## Sb<sub>4</sub>O<sub>2</sub>S<sub>2</sub>TeSe (No. 8)
LDA results
remark: doubtful: it includes the strain energy of another functional's geometry
mixing enthalpy with respect to C2/m Sb<sub>2</sub>OSSe and C2/m Sb<sub>2</sub>OSTe: 3.162 meV/atom